According to rev-vdW-DF2, CC(O)CC(O)O/Ir(100) (remark: this method missed its lab check) has an E_form (ref. CH4(g), H2O(g), H2(g)) of 5.68 eV.

At the HISS level, interstitial O near the interface of SiO2 on Si0.75Ge0.25(001) strained to Si (0.1 Å into the Si0.75Ge0.25 from interface 1, bonded to 2 Si at charge 0, bonded to 2 Si at charge -2, Fermi level at the VBM of Si0.75Ge0.25, against O2 molecules) (remark: one site in one model; not checked against measurements) shows a ΔH_f (q = 0) of -4.23 eV.

At the r²SCAN+rVV10 level, a zero-bias junction of FE ZrO2(001) (Pca2_1) with Zr-terminated ZrB2(0001) on both sides (8 cation planes thick, AlB2-type ZrB2 strained to fit the film, abrupt single-domain model, polarization counted from cubic fluorite, planes counted from the interface that the polarization points away from) (remark: not checked against measurements; the film became distorted at an interface) shows a mean QTAIM charge of the cations in cation plane 1 of 2.23 e, a mean QTAIM charge of the cations in cation plane 2 of 2.68 e, a mean QTAIM charge of the cations in cation plane 3 of 2.68 e, a mean QTAIM charge of the cations in cation plane 4 of 2.68 e, a mean QTAIM charge of the cations in cation plane 5 of 2.68 e and a mean QTAIM charge of the cations in cation plane 6 of 2.63 e.

According to HSE06 hybrid DFT, N-vacancy defect near the interface between SiO2 and GaN(1-100) (1.7 Å into the GaN from interface 1, at a site bonded to 4 Ga, Fermi level at the VBM of GaN, against N2 molecules) (remark: one site in one model; includes a wider rearrangement of the stack; not checked against measurements) has a ΔH_f (q = +3) of -0.63 eV and a ΔH_f (q = -1) of 6.55 eV.

At the r²SCAN+rVV10 level, a VN(001)/P4mm-KNbO3(001)/VN(001) capacitor under short-circuit boundary conditions (16 cation planes thick, ending in NbO2 below and KO above, rock-salt VN strained to fit the film, started as one domain, polarized toward the top interface, polarity named as it started, at the interface that the polarization points away from) (remark: not checked against measurements; the film split into two opposed domains, so its polarization and field are only means) shows a number of contacts per unit area between film O and electrode V atoms of 12.7 per nm², a closest O(film)···V(electrode) contact of 2.12 Å, a mean interfacial bond length between film O and electrode V of 2.14 Å, a number of contacts per unit area between film Nb and electrode N atoms of 6.3 per nm², a closest Nb(film)···N(electrode) contact of 2.24 Å and a mean interfacial bond length between film Nb and electrode N of 2.24 Å.

At the HSE06 on r²SCAN+rVV10 geometries level, MgCl2 on GaS (antiparallel heterobilayer, AbbA CbA stacking) (sites lettered from the bottom, anions in capitals, strained to a common lattice) (remark: not checked against measurements) shows a VBM relative to the vacuum level above (at 0.25 of the way from Γ to K) of -6.670 eV, a projected weight of the highest-energy valence band state on layer 1 from the bottom of 98 %, a projected weight of the highest-energy valence band state on layer 2 from the bottom of 2 %, a CBM at M vs. vacuum (top surface) of -3.474 eV, a fraction of the CBM state localized on layer 1 from the bottom of 100 % and a fraction of the CBM state localized on layer 2 from the bottom of 0.00 %.

According to DFT (PBEsol), the band of the O-H stretch of weakly hydrogen-bonded OH bonded to two Zn (one mode per cell) at the reacting site after the step O-H* + O-AlCl2* → (O)2AlCl* + HCl (earlier: AlCl3 monomer binds at O-H and loses Cl as HCl) on amorphous InGaZnO4 with 6.9 OH/nm² (1.2 nm² cell) (remark: one small patch, and a learned potential made the glass; other bonds also changed, which the equation doesn't show; the product may have lower forms) has a mean bond length ⟨r⟩ of the stretching bonds of 0.986 Å.

According to DD-r²SCAN, the As(O) defect in monoclinic ZrO2 (on the O site with 3 Zr neighbours at a mean 2.09 Å, net spin 1 μB at charge 0 and 0 μB at charge -1) (remark: it has rearranged away from the named sites; one charge is never the lowest (negative U)) has a generalised configuration coordinate offset ΔQ between the 0 and -1 charge states of 2.15 amu^½ Å and a largest atom displacement on changing charge state, 0/-1 of 0.15 Å.

At the HSE06 hybrid DFT level, the tetragonal polymorph of ZrO2 (P42/nmc) with 6.25% of its cation sites taken by Zn and 6.25% by Mo (stress-free, one quasi-random Zr28Zn2Mo2O64 cell) (remark: not checked against measurements; the tetragonal cell is distorted, and is tetragonal only on average) shows a calculated energy gap (counting any defect levels) of 3.69 eV.

At the binary-encounter-Bethe (BEB) theory on G0W0 levels//ωB97X-D3(BJ) level, gaseous CrS2 (name: chromium disulfide) (remark: not checked against measurements; spin-contaminated) shows a total ionisation cross section σ_ion for 70 eV electrons of 11.9 Å², a total ionisation cross section σ_ion for 100 eV electrons of 11.4 Å², a total ionisation cross section σ_ion for 200 eV electrons of 8.90 Å², a total ionisation cross section σ_ion for 500 eV electrons of 5.22 Å² and a total ionisation cross section σ_ion for 1000 eV electrons of 3.17 Å².

At the PBEsol on rescaled r²SCAN geometries level, Ar diffusing interstitially in WN [Pm-3m] (at rest Ar takes a site of N and pushes that atom out) (remark: not checked against measurements; the lowest interstitial has a host atom off its site, which may take a high barrier to reach; in the undisturbed crystal it would dissolve less, bind to vacancies much more strongly and perhaps move faster; the small cell strains the interstitial, raising its energy; a lower path may have been missed; reaching this path from the most stable site may cost more) shows an E_m (3D diffusion, without ZPE) of 3.34 eV and a migration energy E_m for three-dimensional diffusion including r2SCAN ZPE of 3.34 eV.

According to DD-PBE0 on HSE06 geometries, the F(O)-v(Y) complex in cubic Y2O3 (charge -1, spin 1/2, on the Y site with 6 O at a mean 2.28 Å, about C1 symmetry, nucleus: Y with 6 O at 2.11 to 2.40 Å, 2.4 Å from the atom with the most spin) (remark: this charge is never the stable one; the isotropic part lacks core polarization) has an isotropic HFCC of ⁸⁹Y of 5.12 MHz and an anisotropic ⁸⁹Y hyperfine parameter b (A∥ = a + 2b) of -0.69 MHz.